Computed values

CdF4Pb (P4/mmm) was studied in DFT (r2SCAN), where its enthalpy of formation equals -2.52 eV per atom.
HgO (P63mc) was studied in DFT (PBEsol), where its enthalpy of formation equals -0.23 eV per atom. In the lab, HgO (montroydite, Pnma) shows a formation enthalpy of -21.71 kcal/mol (red form).
As4Fe2MoW (Pm) was studied in vdW-DF2 (remark: doubtful: it includes the strain energy of another functional's geometry), where its enthalpy of formation equals 0.18 eV per atom.
Al2Ga2InP5 (C2221) was studied in SevenNet-0 (machine-learned potential), where its enthalpy of formation equals -0.47 eV per atom.